compound & space group & case & method & remark & result \\
\hline
C14H20Cl2N2Na2O7S2 & C2 & - & r²SCAN+rVV10 & - & computed single-layer band gap 3.79 eV; computed minimum direct band gap of the monolayer 3.81 eV \\
monoclinic HfO2 & P21/c & Nb on Hf's site next to interstitial F & PBE0 & Nb_Hf–F_i can rearrange into a lower defect; F_i can rearrange into a lower defect & E_b (Nb(Hf) (q = +1) + F(i) (q = -1) → (Nb(Hf)-F(i)) (q = 0), energy released on pairing) 0.32 eV; E_b (Nb(Hf) (q = 0) + F(i) (q = -1) → (Nb(Hf)-F(i)) (q = -1), energy released on pairing) 0.12 eV; E_b (Nb(Hf) (q = -1) + F(i) (q = -1) → (Nb(Hf)-F(i)) (q = -2), energy released on pairing) -0.02 eV \\
SrBiSe2F & P4/nmm & (112) facet, SrSe-terminated, with Bi beneath, from the bulk band edges & r²SCAN+rVV10 & - & electron affinity (EA) 3.9 eV \\
CdGaPS & R3m & P on S's site, in the growth that favours it most & r²SCAN with HSE06 band edges & further charges may be stable & formation energy with the Fermi level at midgap 0.60 eV \\
V2Fe3Ge2 & R3m & (10-11) surface, ending in half a plane of Ge over Fe, V, Fe, Ge and Fe, from the bulk band edges & r²SCAN & - & electron affinity (EA) 4.2 eV \\
Ag2B2SeS3 & C2 & Ag vacancy diffusion, ion charge: 1, path: the easiest & r²SCAN on a learned potential's paths & - & migration barrier E_m 0.27 eV \\
YCuOSe & P4/nmm & (102) facet, CuO-terminated, with Se beneath & r²SCAN & - & E_surf 0.7 J/m^2 \\
Al2(CN2)3 & R-3c & O incorporated on the N sublattice & r²SCAN with HSE06 band edges & further charges may be stable & zero-phonon energy for hole capture at a centre of charge 0 2.85 eV; Franck–Condon shift for hole capture at charge 0 2.18 eV; mean phonon energy E_ph for capture of a hole by the 0 charge state 90 meV; lower bound on the Huang–Rhys factor S for hole capture in charge state 0 24.3; classical activation barrier to radiationless hole capture at a centre of charge 0 0.05 eV \\
Bi12GeO20 & I23 & Ge on Bi's site & HSE & - & charge-state transition level (+/-) referenced to the VBM 2.39 eV; charge-state transition level (+/-) under the CBM 1.23 eV \\
PdGeS3 & Cmc21 & - & r²SCAN+rVV10 & - & layer exfoliation energy 15.9 meV/Å^2; E_exf 33 meV per atom; monolayer ionization energy 5.77 eV; electron affinity of the monolayer 4.81 eV \\
ordered Zr0.5Ti0.5O2 & P2/c & Al incorporated on the Ti sublattice & r²SCAN with HSE06 band edges & - & unpaired electron number in the q = +1 state 0.00; unpaired electron number in the q = 0 state 1; unpaired electron number in the q = -1 state 0.00 \\
Ba2Mg(BO3)2 & R-3m & (0001) facet, Ba-terminated, with BO3 beneath & r²SCAN & - & change in distance of the outermost Ba atoms from the slab midplane on relaxation -0.17 angstrom \\
V4Co5Sb5 & I-4 & (312) surface, ending in V4Co3Sb4 over CoSb and, on the other side, ending in Co over CoSb & r²SCAN & - & avg. surface energy γ_s 1.92 J/m^2; tensile surface stress averaged over both faces and all in-plane directions 1.4 N/m \\
MgHf2In3 & Cmmm & (001) facet, Hf2In-terminated, with MgIn2 beneath and, on the other side, MgIn2-terminated, with Hf2In beneath & r²SCAN & - & avg. surface energy γ_s 1.38 J/m^2; tensile surface stress averaged over both faces and all in-plane directions 1.9 N/m \\
rutile titanium(IV) oxide & P42/mnm & Ga–Nb defect pair (Ga(Ti)–Nb(Ti)) & r²SCAN & sensitive to the host's soft mode & E_b (Ga(Ti) (q = -1) + Nb(Ti) (q = +1) → (Ga(Ti)-Nb(Ti)) (q = 0), energy released on pairing) 0.01 eV \\
BaGa4O7 & P63/m & neutral Ga vacancy defect, Wyckoff position 4e at (0, 0, 0.12), Ga-rich limit & r²SCAN & - & unrelaxed formation energy E_f 10.18 eV; change in total magnetic moment 1 Bohr magnetons \\